Calculated properties

## rhombohedral NaRhTe2 in R-3m
PET-MAD-S 1.6 (machine-learned potential) results
formation energy: -0.67 eV per atom

## Al2Ga2TiO8 in C2/m
r2SCAN results
volume: 10.8 Å³ per atom